ordered InP0.25As0.25Sb0.5 (Cm) | PBEsol+D3(BJ) (remark: doubtful: it includes the strain energy of another functional's geometry) | formation energy from the elements -0.02 eV/atom
Al7P4Sb3 (R3m) | DFT (PBEsol) (remark: without LO-TO splitting) | top zone-centre optical mode 446 cm⁻¹
CaGe (Cmcm), under biaxial strain of -1.5% in the (001) plane | DFT (PBEsol) (remark: without LO-TO splitting) | top zone-centre optical mode 231 cm⁻¹
CaSc2O4 (P21/m) | DFT (PBEsol) | bulk modulus 125 GPa
LiSe2 (P2_1/c) | HSE06 hybrid DFT | average volume per atom 24.4 Å³/atom
BaSrCrTaO6 (F-43m), at 4 GPa | r2SCAN meta-GGA (remark: not the ground state) | net magnetic moment μ 0.30 μB/atom
CuTa2Sb3 (P-4m2) | MN12-L | density of states within about 0.2 eV of the Fermi energy 0.543 states/eV per atom
FSeZn (C2) | HSE06 hybrid DFT (remark: without LO-TO splitting) | top zone-centre optical mode 497 cm⁻¹
h-MgO | PET-OMat-S (machine-learned potential) | directionally averaged lattice thermal conductivity κ_L at 300 K 68.81 W/m·K | κ_L (⊥ c, 300 K) 49.43 W/m·K | c-axis component of the lattice thermal conductivity tensor at 300 K 107.6 W/m·K | average lattice thermal conductivity of the isotopically pure crystal at 300 K 73.93 W/m·K; vs experiment: MgO (Fm-3m): thermal conductivity = 37.7 W/(m K) (298 K); MgO (cubic, Fm-3m): thermal conductivity = 36 W/(m K), thermal conductivity = 37.7 W/(m K) (311 K)
GeLiNaPbS4 (I-4) | DFT-LDA | hole conductivity effective mass (directional harmonic mean) 0.617 m₀
HfP4Sc3Ti4 (I4mm) | DFT (PBEsol) | formation energy from the elements -1.23 eV/atom
ordered Hf1.5Zr0.25Ti0.25Rh (I4mm) | r2SCAN meta-GGA | density of states within about 0.4 eV of the Fermi energy 0.722 states/eV per atom | highest Γ-point phonon frequency of the simulation cell 236.0 cm⁻¹ | mixing energy relative to Hf3ZrRh2 and Hf3TiRh2 in the P4mm structure 6.742 meV/atom
ordered BCl1.5I1.5 (P-6), 1 GPa | HSE06+D3 | computed band gap 3.51 eV
Al3P2Sb (P-4m2) | HSE06 hybrid DFT | computed minimum direct energy gap 1.259 eV
ordered Cu2Sn0.5Si0.5S3 (Cm), under biaxial strain of -3.6% in the (001) plane | r2SCAN meta-GGA | elastic strain energy 23.44 meV/atom | mean in-plane stress σ_∥ (positive = tensile) -5.687 GPa
LaAg2HgSi (I4mm) | PET-OMat-S (machine-learned potential) | bulk modulus 70 GPa